First-principles data

rhombohedral SnPb2Mg2S5 (11-20) surface [No. 160], thickness t = 7.9 Å by HSE06 (remark: doubtful: the cells may differ in a second way, such as a distortion that only some of them made, so their differences needn't come from the stated change) -> ionization potential 5.38 eV
Li2O [P42/mnm], (101) surface, 10.0 Å film by PBEsol -> ionization potential 4.04 eV